Computed values

Th2N2ClF [P4/nmm] (temperature: 300) was studied in Boltzmann equation in r2SCAN, where its mean lattice thermal conductivity at 300 K by the Boltzmann equation in r2SCAN equals 5.85 W/(m K).
Within Boltzmann equation in r2SCAN, Cd3Rb2O4 [C2/c, #15] (temperature: 300) is found to have a mean lattice thermal conductivity at 300 K by the Boltzmann equation in r2SCAN of 0.91 W/(m K), a lattice thermal conductivity in its worst direction at 300 K by the Boltzmann equation in r2SCAN of 0.76 W/(m K), a ratio of the best direction's lattice thermal conductivity to the worst's at 300 K by the Boltzmann equation in r2SCAN of 1.56, a mean width of the phonons, as a share of their frequency, in r2SCAN at 300 K of 5.8 % and a share of the lattice thermal conductivity that is tunnelling between modes in r2SCAN at 300 K of 33 %.
Within Boltzmann equation in r2SCAN, ThNF [P4/nmm] (temperature: 300) is found to have a mean lattice thermal conductivity at 300 K by the Boltzmann equation in r2SCAN of 7.50 W/(m K).
Within Boltzmann equation in r2SCAN, W2MgLa2Ba2O12 [R-3, #148] (temperature: 300) is found to have a mean lattice thermal conductivity at 300 K by the Boltzmann equation in r2SCAN of 2.51 W/(m K).